DFT results

r2SCAN+rVV10 gives the potassium chromium oxide KCr₂O₄ in Pmmn a ΔHf of -2.3 eV/atom.